At the r2SCAN-D4//ωB97X-D3(BJ) level, the gas-phase dissociative ionization e⁻ + WOCl4(NHMe2) → WOCl3(NHMe2)⁺ + Cl + 2 e⁻ (remark: not checked against measurements) shows a thermochemical threshold energy at 0 K of 9.92 eV. At the PBE0-D3(BJ)//ωB97X-D3(BJ) level, the gas-phase dissociative ionization e⁻ + CoBr(CO)3 → Co(CO)3 + Br⁺ + 2 e⁻ (remark: not checked against measurements; a ground state's spin is unsure) shows a thermochemical threshold energy at 0 K of 14.72 eV. According to ωB97M-V//ωB97X-D3(BJ), the gas-phase dissociative ionization e⁻ + MoCp(OMe)2 → Mo(OMe)2 + Cp⁺ + 2 e⁻ (remark: not checked against measurements; a ground state's spin is unsure) has a thermochemical threshold energy at 0 K of 11.95 eV. At the ωB97M-V//ωB97X-D3(BJ) level, the gas-phase dissociative electron attachment e⁻ + AlCl2(PH3) → AlCl(PH3) + Cl⁻ (remark: not checked against measurements) shows a thermochemical threshold energy at 0 K of -0.37 eV.